First-principles data

| Crystal | Space group | Method | CBM effective mass [m_e] |
|---|---|---|---|
| BiGa6PO14 | No. 160 | LDA | 0.52 |